Calculated properties

## CdHgS2 (space group Cm)
DFT-HSE06 results
energy relative to the Pna21 ordering: -0.336 meV/atom